Simulation summary

## GaAl2PAs2 (space group P3m1), (11-20) surface, 5.9 Å film
PBEsol results
surface energy per unit area: 0.87 J/m²

## Ge2Si5C (space group I-4), (100) surface plane, 13.2 Å thin film
PBEsol results
remark: doubtful: it includes the strain energy of another functional's geometry
surface energy per unit area: 1.45 J/m²

## TiO2 (space group Pnma), (001) surface plane, 13.5 Å thin film
PBEsol results
surface energy per unit area: 0.79 J/m²
lab value: TiO2 (rutile, P42/mnm): mean surface energy = 2.2 J/m² (calorimetry)

## Fe (space group Fm-3m), (111) surface plane, 9.8 Å thin film
LDA results
remark: doubtful
surface energy per unit area: 3.53 J/m²
lab value: Fe (δ, Im-3m): mean surface energy = 2.08 J/m² (at the melting point)

## In2GaAsSb2 (space group Imm2), (010) surface plane, 13.3 Å thin film
PBEsol results
surface energy per unit area: 0.47 J/m²

## Ta3Ge5Si (space group C2), (001) surface, 20.1 Å film
r²SCAN results
remark: doubtful: it includes the strain energy of another functional's geometry
surface energy per unit area: 1.81 J/m²

## WP (space group P-6m2), (11-20) surface plane, 11.2 Å thin film
PET-MAD-S 1.6 (machine-learned potential) results
surface energy per unit area: 2.40 J/m²

## GaAlAs2 (space group R3m), (11-20) surface plane, 6.0 Å thin film
PBEsol results
surface energy per unit area: 0.79 J/m²

## NbAs (space group I4_1md), (110) surface plane, 4.9 Å thin film
LDA results
remark: doubtful: it includes the strain energy of another functional's geometry
surface energy per unit area: 1.95 J/m²

## Si-II, (001) surface plane, 4.0 Å thin film
PET-OMat-S (machine-learned potential) results
surface energy per unit area: 0.77 J/m²
lab value: Si (Fd-3m): surface energy = 1.23 J/m² ({111} implied)

## RuNiAl2 (space group P4/mmm), (110) surface plane, 10.5 Å thin film
SevenNet-0 (machine-learned potential) results
surface energy per unit area: 1.72 J/m²

## TiGeO4 (space group Cmmm), (010) surface plane, 12.9 Å thin film
PBEsol results
surface energy per unit area: 0.92 J/m²

## InSb-I, (110) surface plane, 11.5 Å thin film
LDA results
remark: doubtful: it includes the strain energy of another functional's geometry
surface energy per unit area: 0.55 J/m²

## NbW2CN2 (space group P-6m2), (11-20) surface plane, 7.2 Å thin film
PET-MAD-S 1.6 (machine-learned potential) results
surface energy per unit area: 3.09 J/m²

## Ge5SSeTe3 (space group Cm), (010) surface plane, 4.1 Å thin film
PBE results
surface energy per unit area: 0.16 J/m²

## wurtzite GaN (space group P6_3mc), (10-10) surface plane, 5.5 Å thin film
PET-OMAD-S (machine-learned potential) results
surface energy per unit area: 1.58 J/m²

## Li2ClBr (space group P4/mmm), (110) surface, 10.7 Å film
PBE+D3(BJ) results
surface energy per unit area: 0.28 J/m²

## InGaO3 (space group R-3), (0001) surface, 18.8 Å film
SevenNet-l3i5+D3(BJ) (machine-learned potential) results
surface energy per unit area: 1.31 J/m²

## α-NaFeO2-type KBiS2, (11-20) surface plane, 8.3 Å thin film
PBE results
surface energy per unit area: 0.27 J/m²

## In2AlP2Sb (space group Imm2), (010) surface, 6.4 Å film
LDA results
surface energy per unit area: 0.80 J/m²

## B2NAs (space group C2/m), (010) surface, 6.6 Å film
PBEsol results
surface energy per unit area: 0.63 J/m²

## CaAgNiP2 (space group I-4m2), (100) surface, 4.0 Å film
MACE-MPA-0 (machine-learned potential) results
surface energy per unit area: 0.69 J/m²

## BeZn2S2Se (space group Imm2), (010) surface plane, 22.2 Å thin film
r²SCAN results
surface energy per unit area: 0.58 J/m²

## fcc Ti, (001) surface plane, 12.3 Å thin film
r²SCAN results
surface energy per unit area: 1.78 J/m²
lab value: Ti (phase not stated): mean surface energy = 1.69 J/m² (at the melting point)

## tetragonal ZrO2, (100) surface plane, 5.4 Å thin film
rigid-ion Morse (force field) results
remark: doubtful
surface energy per unit area: 2.54 J/m²
lab value: ZrO2 (tetragonal, P42/nmc): mean surface energy = 0.9 J/m² (powder, nanostructure, surface enthalpy, nanocrystalline, area from XRD crystallite size, oxide melt solution calorimetry)

## rammelsbergite (NiAs2) (space group Pnnm), (010) surface plane, 5.8 Å thin film
PET-OMat-S (machine-learned potential) results
surface energy per unit area: 0.89 J/m²

## B2 MgAu, (110) surface plane, 11.5 Å thin film
PBEsol results
surface energy per unit area: 0.95 J/m²

## alpha-Ga2O3 (space group R-3c), (0001) surface plane, 9.0 Å thin film
revPBE results
remark: doubtful: it includes the strain energy of another functional's geometry
surface energy per unit area: 1.16 J/m²

## MgCdZn2O4 (space group Cm), (010) surface, 6.6 Å film
PBEsol results
surface energy per unit area: 0.99 J/m²

## TiCrSe2 (space group P-3m1), (11-20) surface plane, 7.1 Å thin film
PBEsol results
surface energy per unit area: 0.74 J/m²

## pseudobrookite MgTi2O5, (001) surface plane, 15.0 Å thin film
rigid-ion Morse (force field) results
surface energy per unit area: 1.41 J/m²

## GaAlAsSb (space group P3m1), (11-20) surface plane, 8.3 Å thin film
LDA results
surface energy per unit area: 0.64 J/m²